Calculated properties

- amorphous multicomponent oxide with In, Ga and Zn cations in a mole ratio of 2:1:2, metal with a share of the trapped electrons at an O vacancy (charge 0): LAK ΔSCF on r2SCAN geometries (remark: not checked against measurements; a learned potential made the glass; some sites may ionize in a larger cell; some sites include a lasting rearrangement of the glass) Zn 2p ⟨ΔEb⟩ over 12 Zn sites (zero at the mean Zn binding energy of the film without defects) 0.05 eV, min. ΔBE(Zn 2p) (12 Zn sites, vs. mean Zn BE of the defect-free film) -0.36 eV, Zn 2p core-level binding energy shift relative to the Zn average in the defect-free film (maximum over 12 sites where the atom is Zn) 0.48 eV, 1-standard-deviation spread of the Zn 2p XPS chemical shift over the 12 sites at which that atom is zinc 0.26 eV
- monoclinic zirconia, Ba substitutional on Zr, net spin 0 μB at charge 0 and 1 μB at charge -1: HSE06 (remark: one charge is never the lowest (negative U); the host also self-traps holes; from an extrapolated curve; such barriers missed their lab check, and real ones can be far lower) classical activation energy for hole capture at charge -1, from the CC diagram 0.11 eV, Marcus activation energy for hole capture by the defect in charge state -1 0.17 eV
- loss of one H atom from adsorbed SiH(CH3)3 to the Mo(110) surface, leaving Si(CH3)3* and H*, at a CH3 precoverage of 7.1 per nm², 1.12 nm² cell: harmonic transition-state theory on RPBE//rev-vdW-DF2 (remark: may be too fast, as any rise to the separated fragments isn't counted; the reactant is unbound in this method, so this means little) lg(k_fwd/s⁻¹) at 200 °C -3.6, lg(k_fwd/s⁻¹) at 300 °C -1.1, lg(k_fwd/s⁻¹) at 400 °C 0.7
- amorphous In-Ga-Zn oxide (In:Ga:Zn = 3:1:1), O atom (bonded to 2 In and 1 Ga; 3.96 Å from the defect) at an O vacancy with one H 2.1 Å away (charge -1; as H on metal; the missing O was bonded to 1 In and 3 Zn; the metals nearest to the vacant site are Zn at 1.6 Å, Zn at 1.9 Å, In at 2.0 Å, Zn at 2.7 Å and Zn at 3.3 Å): HSE06 on r2SCAN geometries (remark: such values missed their lab check; a learned potential made the glass; it may ionize in a larger cell; metals trap two of the electrons, and in HSE06 such forms are almost never as stable as charge +1) C_Q(¹⁷O) 3.12 MHz
- IGZO (InGaZnO4) in P2/m, N–vacancy complex (N_O–Va_In), Ga and Zn ordered in rows, charge +1, spin 1/2, on the In site with 6 O at a mean 2.19 Å and the O site with 1 Ga and 3 In at a mean 2.15 Å, about C1 symmetry, nucleus: O with 1 N at 1.38 Å, 1 Ga at 2.11 Å and 2 In at 2.42 to 2.44 Å, 1.38 Å from the atom with the most spin: r2SCAN on HSE06 geometries electric quadrupole interaction constant eQV_zz/h of O-17 -10.6 MHz, site spin magnetisation (Voronoi-cell integration) 0.106 electrons
- the gas-phase ligand exchange WH3Br2 + SiH4 → WH4Br + SiH3Br: CCSD(T)//ωB97X-D3(BJ) (remark: not checked against measurements; strong spin-orbit coupling is left out) ΔrH(298 K) 81.0 kJ mol⁻¹
- alpha-Al2O3 in R-3c, Bi on Al's site, charge +1, spin 1/2, about C3 symmetry, nucleus: Al with 6 O at 1.82 to 2.00 Å, 3.43 Å from the atom with the most spin, mean of 3 alike: r2SCAN on HSE06 geometries ²⁷Al CQ -4.51 MHz, site spin magnetisation (Voronoi-cell integration) -0.001 electrons
- Ti interstitial in a-Al2O3, charge +1, Fermi level at mid-gap, mean over cells' lowest sites: PBEsol on r2SCAN geometries (remark: not checked against measurements; a learned potential made the glass; charge or spin leaves the guest in some cells; an electronic state is unsure) incorporation energy with respect to bulk Ti 0.33 eV, solution energy relative to an isolated Ti atom -5.49 eV
- gaseous PdI, name: palladium monoiodide: G0W0@ωB97X-D3(BJ)//ωB97X-D3(BJ) (remark: not checked against measurements) electron binding energy of occupied level 7, numbered downward from the highest with degenerate levels taken together 11.5 eV, electron binding energy of occupied level 8, numbered downward from the highest with degenerate levels taken together 12.3 eV, electron binding energy of occupied level 9, numbered downward from the highest with degenerate levels taken together 20.0 eV
- disilicon dinitride oxide (Si2N2O) in Cmc21, vanadium substitutional on Si, net spin 1 μB at charge 0 and 2 μB at charge -1: HSE06 (remark: such values missed their lab check) luminescence band width at 0 K for capture of an electron by the defect with charge 0 0.61 eV, spectral width of the emission at T = 0 K (h⁺ capture, initial q = -1) 0.61 eV
- oxidation of the Si-Si bond of SiH(SiH3)(OH)-SiH3 (Si cluster model) by peracetic acid(aq) with HF(aq), 3 further explicit waters, etchant at 1 mol/L, its parts already together, multistep oxidation: ωB97M-V/SMD//B3LYP-D4 (remark: this method missed its lab check) gas-phase electronic energy component of the Gibbs free energy of activation at 25 °C 14.8 kJ mol⁻¹, solvation contribution to the Gibbs free energy of activation (implicit solvent, 25 °C) 7.2 kJ mol⁻¹, ZPE part of the Gibbs barrier (25 °C) 2.2 kJ mol⁻¹, thermal enthalpy contribution to the Gibbs free energy of activation at 25 °C -3.2 kJ mol⁻¹, −TΔS contribution to ΔG‡ at 25 °C 60.9 kJ mol⁻¹
- Al/Ru-terminated RuAl(110) with adsorbed CH3NCH: r2SCAN+rVV10//rev-vdW-DF2 (remark: the same calculation in rev-vdW-DF2 missed its lab check; the slab's lower magnetic state isn't used) formation energy referenced to gas-phase CH4, NH3 and H2 1.47 eV